Calculated properties

formula & functional & remark & result \\
\hline
step in which adsorbed IrF6 and adsorbed Si react to give adsorbed IrF5 and adsorbed SiF on Ir(211) & rev-vdW-DF2 & - & stretched Ir-F bond length in the TS geometry (bond breaking) 2.37 Å; F-Si separation at the saddle point for the nascent bond 2.42 Å; magnitude of the imaginary frequency at the transition state in the rigid-slab approximation 194 cm^-1; net Bader charge of the adsorbate at the transition state -0.44 e; ΔE_ZPE‡ for the forward reaction -0.04 eV \\
surface reaction IrF6* → IrF5* + F* on the Si-terminated IrSi(011) surface (axes b < a < c) & rev-vdW-DF2 & it probably has a faster way to split; the saddle is mainly another motion than the bond's breaking & stretched Ir-F bond length in the TS geometry (bond breaking) 2.05 Å; magnitude of the imaginary frequency at the transition state in the rigid-slab approximation 53 cm^-1; net Bader charge of the adsorbate at the transition state -2.05 e; ΔE_ZPE‡ for the forward reaction -0.01 eV \\
*IrF2 → *IrF + *F on the Al/Ir-terminated IrAl(110) facet & rev-vdW-DF2 & the surface itself rearranges & stretched Ir-F bond length in the TS geometry (bond breaking) 2.31 Å; magnitude of the imaginary frequency at the transition state in the rigid-slab approximation 156 cm^-1; net Bader charge of the adsorbate at the transition state -1.57 e; ΔE_ZPE‡ for the forward reaction -0.03 eV \\